First-principles data

Calculations on monoclinic Zn7Au5 [C2/m] with r2SCAN yield an unscreened Drude plasma energy of 6.71 eV, a minimum Drude plasma frequency over polarization directions of 5.17 eV, a lowest volume plasmon energy Ep of 11.73 eV, a plasmonic FOM (−Re ε/Im ε) at 633 nm of 1.2, a solar absorptivity of the opaque material of 22 % and a luminous transmittance T_lum for a 10 nm thin film of 23 %.
With HSE06, we obtain for monoclinic PuBa2Cs3O6 [C2/m] a computed direct gap Eg^dir of 3.11 eV.
Calculations on CoNiCuGa [F-43m] with r2SCAN yield a density of states at the Fermi energy of 0.40 per eV per atom.
With r2SCAN+rVV10, we obtain for monoclinic NH4BAsO4F [Cc] a F-site Vzz of 14.6 ×10²¹ V/m² and an EFG asymmetry (F) of 0.06.
With r2SCAN, we obtain for YCu2F8 [I422] an Y 4d contribution to N(EF) in states per eV per Y atom of 0.062, a Cu 3d contribution to N(EF) in states per eV per Cu atom of 1.51 and a F 2p contribution to N(EF) in states per eV per F atom of 0.41.
With GW (G0W0@r2SCAN), we obtain for tetragonal AlInCu2Te4 [I-4] a QP weight at the VBM of 0.73 and a QP renormalization factor Z_CBM of 0.78.
Calculations on triclinic PdC10N2H10Cl2 [P-1] with r2SCAN+rVV10 yield a magnitude of the Cl quadrupole coupling constant of 36.3 MHz and a highest NQR transition frequency for Cl of 18.2 MHz.
With r2SCAN, we obtain for cubic PtPdGe [F-43m] a nearest-neighbour bond length d(Pd–Ge) of 2.52 angstrom and a nearest-neighbour bond length d(Pt–Ge) of 2.52 angstrom.